Calculated properties

K3Ca2SbO6 (#70), ε_[010] = -3.6%, uniaxial by DFT-PBEsol => calculated band gap 2.95 eV